Mn (space group Im-3m), (110) surface / r2SCAN / specific surface energy: 1.52 J m-2
Sc6CoTe2 (space group P-62m), (11-20) surface / r2SCAN / specific surface energy: 0.93 J m-2